Calculated properties

With r2SCAN, we obtain for a free-standing (11-20) nanofilm (thickness 1.13 nm) of hexagonal molybdenum phosphide (P-6m2, No. 187) (7 atomic layers, with 5.6 F atoms/nm² adsorbed in an ordered layer on the top face) (remark: not checked against measurements; magnetic here, unlike the bulk, perhaps spuriously) an energy of adsorption per fluorine atom from 1/2 F<sub>2</sub>, negative when bound, neglecting zero-point vibrations of -4.21 eV. With RPBE on rescaled r2SCAN geometries, we obtain for a free-standing 1.28 nm thick (100) film of NiSi (Pnma) (20 atomic layers, both faces Si-terminated and cut 0.87 Å above the next Ni layer, with 5.4 F atoms/nm² adsorbed in an ordered layer on the top face) (remark: not checked against measurements) an energy of adsorption per fluorine atom from 1/2 F<sub>2</sub>, negative when bound, neglecting zero-point vibrations of -3.99 eV.